## HfNi3 (Pm-3m)
DFT-PBEsol results
remark: without LO-TO splitting
highest optical phonon frequency at Γ: 244 cm⁻¹